crystal & space group & functional & result \\
\hline
Pd4Sr2P3 & I-4m2, tetragonal & DFT-r2SCAN & PDOS(EF) of strontium 4d orbitals per eV per atom of Sr 0.21; PDOS(EF) of palladium 4d orbitals per eV per atom of Pd 0.30; PDOS(EF) of phosphorus 3p orbitals per eV per atom of P 0.42 \\
UBaI6 & Cc, monoclinic & r2SCAN+rVV10 shifted to the HSE06 gap & calculated absorption onset relative to the band gap 0.09 eV; absorption threshold for vertical transitions at α = 10 μm⁻¹ 4.01 eV; absorption coefficient at 589 nm from direct transitions 0.00 per μm; maximum theoretical PV efficiency for a 0.5-micrometer-thick absorber (direct absorption only) 7.4 % \\